First-principles data

Within DFT (r2SCAN), Re9Al8Si10 (Pmm2) is found to have an atomic volume of 13.4 A^3/atom. The (111) face of PdPtCdSn (Cmcm) was studied in DFT (PBEsol), where its surface energy σ equals 1.07 J m⁻².